Within HSE, Zr on Si's site next to a vacancy of Si in alpha-quartz SiO2 (space group P3221) (charge -1, spin 1/2, about C1 symmetry, nucleus: Si with 4 O at 1.61 Å, 3.26 Å from the atom with the most spin) is found to have a ∫(ρ↑ − ρ↓) dV over the atom's Voronoi cell of 0.000 electrons. Within PBE0-D3(BJ)//ωB97X-D3(BJ), TaO(NH2)2 → Ta(NH2)2 + O (gas phase) (remark: not checked against measurements) is found to have a BDE(0 K) of 8.20 eV. Within HSE06-D3(BJ)//r2SCAN+rVV10, the reaction GeCl4 → GeCl3* + Cl* (opening one of the surface's Si-Si bonds) on Si(100)-(2×1) with two H per dimer, one on each dimer atom (1.18 nm² supercell) (remark: r2SCAN+rVV10 missed its lab check on barriers; from a constrained structure, not a true saddle) is found to have a reaction barrier from the adsorbed state of 1.54 eV and a transition-state energy referenced to the reactants at infinite separation of 1.06 eV. Within B3LYP-D4/C-PCM, the first intermediate in the cleavage of the Si–O bond of the SiO2 cluster model SiF3-OSi(OH)F2 by OH⁻ in water (3 further explicit waters, etchant at 1 mol/L, associative path; at this point: adduct) is found to have a length of the Si–O bond to the leaving group of 1.629 Å. Within r²SCAN, an In atom (bonded to 4 O; to 6 O without the defect; 3.24 Å from the defect) at interstitial H (charge -1; as a hydroxyl; nearest metals Ga at 2.5 Å, Ga at 2.6 Å, In at 2.7 Å, In at 2.7 Å and In at 2.8 Å) in In-Ga-Zn oxide (amorphous, 2:1:1 metal atomic ratio) (remark: such values missed their lab check, which had only other elements; a learned potential made the glass; metals trap two of the electrons, and in HSE06 such forms are almost never as stable as charge +1; includes a lasting rearrangement of the glass; the sign means little, as η is near 1) is found to have a ¹¹⁵In quadrupolar coupling constant C_Q of -99 MHz and an EFG asymmetry parameter η of 0.98. N on O's site in amorphous InGaZnO4 of low density (5.53 g/cm³) (charge +1, as N bonded to an O, with O bonded to In at 2.17 Å, In at 2.24 Å, and N bonded to Zn at 1.86 Å, Zn at 1.88 Å, In at 2.16 Å) was studied in r²SCAN (remark: a learned potential made the glass), where its d(O–N) equals 1.500 Å, its highest harmonic LVM wavenumber of the defect in a rigid host equals 841 cm^-1, its Bader charge q_Bader of that O equals -0.88 e and its Bader charge q_Bader of that N equals -0.85 e. Within ωB97M-V//r2SCAN+rVV10, the reaction aniline → NHPh* + H* (by N-H scission) on a-Ta2O5 (4.7 OH/nm²) (1.27 nm² supercell) (remark: not checked against measurements; one patch of a glass that a learned potential made; the slab has a lower form) is found to have a ΔE_r for forming the adsorbed products from the non-interacting reactants of -0.57 eV. The reaction aniline → NHPh* + H* (by N-H scission, on the surface's metal atoms) on 0.50 ML O/Mo(110) in the (2×1) phase (3-fold hollow sites) (1.12 nm² supercell) was studied in RPBE//r2SCAN+rVV10 (remark: not checked against measurements), where its ΔE_r for forming the adsorbed products from the non-interacting reactants equals 0.23 eV. Within HSE06 on r2SCAN geometries, the (0001) intrinsic stacking fault with ...ABABCACA... stacking in hexagonal aluminium nitride (space group P63mc) (electron concentration 2×10²⁰ cm⁻³) (remark: not checked against measurements) is found to have a planar fault energy of 166 mJ/m². HF2⁻-induced splitting of SiH2(OH)-GeH3 (SiGe model cluster) at its Si–Ge bond under aqueous conditions (associative pathway, 3 additional explicit waters, etchant concentration 1 mol/L) was studied in ωB97M-V/SMD//B3LYP-D4 (remark: this method missed its lab check; the change with temperature is unreliable; ωB97M-V's barriers for Ge and SiGe are far above those from measured etch rates), where its free energy of activation ΔG_act (80 °C, max. rise from reactants or any prior minimum) equals 59.9 kJ mol⁻¹ and its common logarithm of the transition-state theory (TST) rate per bond per second in 1 molar etchant at 80 °C equals 4.0. an interstitial H2O (molecular or as 2 OH) in a-In-Ga-Zn-O with In:Ga:Zn = 1:3:6 (at a site beside a void where it rests at charge 0 as two hydroxyls, with O bonded to Zn at 1.93 Å, Zn at 1.93 Å, and O bonded to Ga at 1.86 Å, Zn at 1.92 Å, Fermi level at the conduction band minimum, against water vapour) was studied in HSE06 (relaxed in HSE06) (remark: a learned potential made the glass; not checked against measurements, and a related check on crystals missed; without dispersion; one site in one model; includes a lasting rearrangement of the glass), where its formation energy at charge 0 equals -1.61 eV. Within HSE06-D3(BJ)//r2SCAN+rVV10, the reaction Hf* + 4 Cl* + HBr(g) → Hf vacancy + HfCl3Br(g) + HCl(g) at a top Hf atom (originally bonded to 4 O and 3 Cl) on chlorinated monoclinic HfO2(-111), with 9.2 Cl per nm² (1.31 nm² cell) (remark: r2SCAN+rVV10 missed its lab check on which materials etch; includes the strain of a crowded layer; may include a rearrangement of the surface) is found to have a ΔE_rxn per atom removed (overall reaction) of 1.86 eV.